- Si, (Au<sub>Si</sub> + C<sub>Si</sub>) complex, charge 0, spin 1/2, about Cs symmetry, nucleus: Si with 4 Si at 2.35 to 2.37 Å, 3.88 Å from the atom with the most spin, mean of 2 alike: r²SCAN on HSE06 geometries Voronoi spin population of the atom 0.035 electrons
- gaseous AuCl(CNMe), name: chloro(methyl isocyanide)gold: ωB97X-D3(BJ) energy of zero-point vibrations 1.342 eV, lowest harmonic frequency 57 cm-1, highest harmonic frequency 3181 cm-1
- NbAl<sub>3</sub>(1 0 1) surface (I4/mmm), outer planes as cut: Nb/Al/Al/Al at depths of 0.0/0.9/1.8/2.6 Å, axes: 3.8 × 3.8 × 8.6 Å: r²SCAN+rVV10//rev-vdW-DF2 (remark: not checked against measurements) surface energy σ (at mid-range chemical potentials) 3.5 J m⁻²
- atomic H adsorbed on bare 4H-SiC(11-20), coverage 0.93 per nm²: r²SCAN+rVV10 (remark: this method missed its lab check) E<sub>ads</sub> (negative for stable adsorption) -3.22 eV, adsorption energy with respect to 1/2 H<sub>2</sub>(g) -0.89 eV
- AlN, C<sub>i</sub> defect, total magnetic moment 0 μB for q = +2 and 1 μB for q = +1, metastable configuration at q = +2: HSE06 (remark: such values missed their lab check) reorganization energy in charge state +2, from the optimized geometry of charge state +1 1.37 eV, reorganization energy in charge state +1, from the optimized geometry of charge state +2 1.49 eV
- second transition state for Sn–O bond cleavage in Sn(OH)<sub>3</sub>-OSn(OH)<sub>3</sub> (SnO<sub>2</sub> cluster model) by H<sub>2</sub>SO<sub>4</sub> in aqueous solution, 3 further explicit waters, etchant at 1 mol/L, its parts already together, a path on which the metal first binds the new group; at this point: H transfer: ωB97M-V/SMD//B3LYP-D4 Wiberg bond index (WBI) for the Sn-O bond to the departing group 0.21, IAO partial charge of the central Sn 1.96 e, q<sub>IAO</sub>(leaving O) -0.74 e
- amorphous In-Ga-Zn oxide (In:Ga:Zn = 3:1:1), Ga atom (neighbours O at 1.93, 1.94, 1.98 and 1.98 Å; H at 1.74 Å; nearest metal In at 3.12 Å; 1.58 Å from the defect) at an O vacancy holding one H (charge +1; as H on metal; the missing O was bonded to 2 In and 1 Ga; nearest metals Ga at 1.6 Å, In at 2.2 Å, In at 2.6 Å, In at 3.2 Å and In at 3.6 Å): HSE06 ΔSCF on r²SCAN geometries (remark: not checked against measurements; a learned potential made the glass; without the cell's charged background, about 0.2 eV higher per unit of positive charge) Ga 2p core-level binding energy shift relative to the Ga average in the defect-free film 0.52 eV
- Al_N in a stack of (010)-oriented m-HfO<sub>2</sub> between (001)-oriented TiN electrodes, at interface 1, 2.4 Å from the electrode's outer plane, bonded to 5 Ti, 9.4×10¹³ per cm²: LAK (remark: one site in one model; the defect moves or rebonds away from this site; unstable Bader basins) net Bader charge of the Al atom 2.53 e
- gas-phase dissociation Ta(NMe2)5 → Ta(NMe2)4 + NMe2: PBE0-D3(BJ)//ωB97X-D3(BJ) (remark: not checked against measurements) energy required to break the bond at T = 0 K 2.71 eV
- gaseous GeCl(OEt), name: chloro(ethoxo)germanium: CCSD(T)//ωB97X-D3(BJ) (remark: not checked against measurements) first vertical ionization energy 10.27 eV, adiabatic ionization energy 9.59 eV, EA_vert 0.44 eV, EA (adiabatic) 0.78 eV, first VDE of the corresponding monoanion 1.24 eV
- Nb_Mo+V_Te defect complex in free-standing 2H-MoTe<sub>2</sub> single layer: r²SCAN+rVV10 (remark: not checked against measurements) formation energy when neutral (from bcc Nb, bcc Mo and solid Te) 1.88 eV
- InGaZnO4 (R3m) with Nb on 11.1% of the Zn sites (1.4×10²¹ cm⁻³), crystal with Ga and Zn in separate layers, periodic array of neutral dopants, at the undoped r2SCAN lattice, no spin-orbit coupling: r²SCAN (remark: not checked against measurements) shift of the valence band maximum on doping, referenced to the host atomic cores -0.207 eV, fraction of spectral weight preserved at the valence band edge 69 %, percentage contribution of niobium to the valence band maximum (VBM) 0.4 %, exchange splitting of the valence band maximum (minority minus majority spin) 0.005 eV, shift of the conduction band minimum on doping, referenced to the host atomic cores -0.014 eV, conduction-band-edge spectral weight after doping 98 %
- InGaZnO<sub>4</sub> (P2/m), (Li<sub>Zn</sub> + N<sub>O</sub>) complex, Ga and Zn arranged in rows, defect charge +1, total spin 1/2, O position surrounded by 2 Ga and 2 Zn at an average distance of 2.03 Å, approximate point group C1: DD-PBE0 on HSE06 geometries (remark: this charge is never the stable one) total spin-up minus spin-down population of the Ga atoms 0.01 electrons, total spin-up minus spin-down population of the In atoms 0.00 electrons, total spin-up minus spin-down population of the Li atoms 0.00 electrons, total spin-up minus spin-down population of the N atoms 0.52 electrons, total spin-up minus spin-down population of the O atoms 0.43 electrons, total spin-up minus spin-down population of the Zn atoms 0.04 electrons
- gas-phase dissociative electron attachment e⁻ + SiH(OEt) → SiH⁻ + OEt: B2GP-PLYP-D3(BJ)//ωB97X-D3(BJ) (remark: not checked against measurements; a structure keeps a stray imaginary mode) thermochemical reaction threshold ΔE(0 K) 3.50 eV
- gas-phase reaction Pt(acac)2 + H2 → PtH(acac) + Hacac, acac: acetylacetonato: transition-state theory on r²SCAN-D4//PBE0-D3(BJ) (remark: not checked against measurements; the saddle lies below the separated products; oxidative addition wasn't searched) log10 of the effective first-order rate constant in s⁻¹ for 100 Pa of coreactant at 200 °C -9.4, log10 of the effective first-order rate constant in s⁻¹ for 100 Pa of coreactant at 300 °C -6.7, log10 of the effective first-order rate constant in s⁻¹ for 100 Pa of coreactant at 400 °C -4.9
- surface reaction hfac(ads) + CH<sub>3</sub>CH<sub>2</sub>OH(ads) → Hhfac(ads) + CH<sub>3</sub>CH<sub>2</sub>O(ads) on Cu(111), Hhfac: hexafluoroacetylacetone (enol), hfac: hexafluoroacetylacetonate: optB88-vdW//rev-vdW-DF2 (remark: the same calculation in rev-vdW-DF2 missed its lab check; a lower minimum lies just before the saddle) energy barrier measured from the isolated adsorbed reactants 0.37 eV
- amorphous SiO<sub>2</sub> surface bearing 4.1 OH groups per nm², reaction O-H* + MoOF4 → O-MoOF3* + HF at a full inhibitor layer of (dimethylamino)trimethylsilane (bound by SiMe3(NMe2) + H* → SiC3H9* + C2H7N; 2.8 per nm²), 1.45 nm² supercell, gas pressure 10 Pa: transition-state theory on HSE06-D3(BJ)//r²SCAN+rVV10 (remark: not checked against measurements; an unconfirmed saddle; one patch of a glass that a learned potential made; the slab has a lower form; with estimated vibrations) decadic logarithm of the rate coefficient in s⁻¹ for reaction out of the adsorbed state at 400 °C -1.3
- bare Mo(110), band of the antisymmetric C-H stretch of CH2 bonded to C and S (mixed with the antisymmetric C-H stretch of CH3 bonded to C; one mode per cell) at the reacting site after the step EtSH → SEt* + H* (EtSH dissociates at a bond to H), 1.1 nm² cell: GGA-PBEsol (remark: not checked against measurements; the product may have lower forms) out-of-plane IR intensity per cell 0.6 km/mol
- NH<sub>2</sub>/NH-terminated β-Si<sub>3</sub>N<sub>4</sub>(0001) (6.0 NH<sub>2</sub> nm⁻², 6.0 NH nm⁻²), band of the bend of NH bonded to two Si (one mode per cell) at the reacting site after the step N-MoF5* + N2H4 → N-MoF4(NHNH2)* + HF (earlier: MoF6 binds at N-H and loses F as HF; one surface proton had also moved), cell covering 1.5 square nanometres: GGA-PBEsol (remark: not checked against measurements; the product may have lower forms; rough, from few k-points) in-plane infrared intensity I<sub>x</sub> + I<sub>y</sub> per cell 250 km/mol
- MeCHO adsorbed on bare W(110), coverage 0.88 per nm², intact: vdW-DF2 (remark: the same calculation in r2SCAN+rVV10 missed its lab check) E<sub>ads</sub> (negative for stable adsorption) -1.37 eV
- SnP<sub>3</sub> (R-3m), r²SCAN geometry: r²SCAN+SOC areal ballistic conductance for transport normal to the (0001) plane 0.337 ×10¹⁵ S/m², areal ballistic conductance for transport normal to the (10-10) plane 0.238 ×10¹⁵ S/m², areal ballistic conductance for transport normal to the (11-20) plane 0.244 ×10¹⁵ S/m², areal ballistic conductance for transport normal to the (10-11) plane 0.261 ×10¹⁵ S/m²
- amorphous Ga2O3, Ga atom (bonded to 5 O at 1.87 to 2.08 Å), defect-free, quenched sample 1: LAK on r²SCAN geometries (remark: such values missed their lab check; a learned potential made the glass) nuclear quadrupole coupling constant C_Q of ⁷¹Ga 7.6 MHz
- rock salt-type Al<sub>0.67</sub>Sc<sub>0.33</sub>N:B (2.08% of cations), zero external stress, random alloy modelled by one Al<sub>31</sub>Sc<sub>16</sub>BN<sub>48</sub> SQS: r²SCAN+rVV10 effective number of nearest neighbors of N 5.4, average bond distance of N to its bonded neighbors 2.053 Å
- Co (P63/mmc), cleavage through a sheet of Ti on Co sites in the (0001) plane, 4.78 Ti per nm² or 1 per 4 primitive cells of the plane, neutral cell, cut between atomic planes 1.98 Å apart: GGA-PBEsol cleavage stress σ at an opening of 0.25 Å (unrelaxed) 27.0 GPa, cleavage stress σ at an opening of 0.45 Å (unrelaxed) 34.1 GPa, cleavage stress σ at an opening of 0.56 Å (unrelaxed) 35.0 GPa, cleavage stress σ at an opening of 0.65 Å (unrelaxed) 34.6 GPa, cleavage stress σ at an opening of 0.9 Å (unrelaxed) 30.4 GPa, cleavage stress σ at an opening of 1.4 Å (unrelaxed) 18.9 GPa
- gaseous SeCl(SH), name: chloro(sulfanyl)selenium: binary-encounter-Bethe (BEB) theory on Hartree-Fock orbitals with an ωB97M-V threshold (remark: not checked against measurements) maximum total electron-impact ionization cross section 11.0 Å², electron energy at which the ionization cross section peaks 64 eV
- aqueous [RuF6]²⁻, octahedral, triplet: ωB97M-V/SMD//B3LYP-D4 with no outer waters intrinsic atomic orbital (IAO) charge of the Ru atom 1.93 e, mean IAO ligand charge ⟨q(F)⟩ -0.66 e, electron spin population at the ruthenium centre 1.70
- disordered RuO2 layer on Ru(0001), with 3.8 OH per nm² (a model of ruthenium's native oxide), reaction aniline → NHPh* + H* (by N-H scission), 1.57 nm² cell, gas at 10 Pa: transition-state theory on rev-vdW-DF2//r²SCAN+rVV10 (remark: this method missed its lab check on sticking probabilities; its electronic state is in doubt; one patch of a glass that a learned potential made; the product can fall back, so it assumes a further step that takes 1 s; with estimated vibrations) log10(net TOF / s⁻¹) at 150 °C, without competing reactions -8.5, log10(net TOF / s⁻¹) at 250 °C, without competing reactions -7.4, log10(net TOF / s⁻¹) at 350 °C, without competing reactions -8.3, log10(net TOF / s⁻¹) at 450 °C, without competing reactions -8.9
- Ni (Fm-3m), solute Cd on the (100) surface, unreconstructed, with the step along [011], on the vicinal (9 -1 1) surface with terraces 11.0 Å wide, one Cd per 7.3 Å of step, with Cd in place of a step-edge Ni atom: RPBE on rescaled PBEsol geometries local magnetic moment on Cd 0.0 μB
- the reaction Rh(CH2CHCCH2)* → Rh* + CH2CHCCH2* on Rh(111): optB88-vdW//rev-vdW-DF2 (remark: the same calculation in rev-vdW-DF2 missed its lab check; the saddle has no imaginary mode on a rigid slab) activation energy (E<sub>a</sub>) relative to the adsorbed reactant state 0.33 eV
- an extra Ru atom in amorphous ZrB2, relaxed from the largest voids, mean over sites: r²SCAN (remark: a learned potential made the glass) Bader partial charge of ruthenium at the transition state of the lowest-activation-energy hop -0.60 e, V<sub>Bader</sub>(Ru) at the lowest-barrier saddle point 17.4 Å^3, Ru magmom at the transition state of the easiest hop 0.0 μB, Ru nearest-neighbor distance in the transition state of the easiest hop 2.09 Å
- polar orthorhombic (Pca21) Hf0.5Zr0.5O2 with Sc on 3.12% of the cation sites and P on 3.12% of the cation sites, stress-free, one quasi-random Hf15Zr15ScPO64 cell: r²SCAN+rVV10 (remark: not checked against measurements) ⟨ε<sub>∞</sub>⟩ 4.81
- tetragonal polymorph of Hf<sub>0.5</sub>Zr<sub>0.5</sub>O<sub>2</sub> (P42/nmc) with titanium replacing 3.12% of the host cations, zero external stress, random alloy modelled by one Zr<sub>16</sub>Hf<sub>15</sub>TiO<sub>64</sub> SQS: GGA-PBEsol (remark: not checked against measurements) shortest pseudocubic lattice parameter 5.052 Å, intermediate pseudo-cubic cell parameter 5.054 Å, length of the longest pseudocubic cell edge 5.172 Å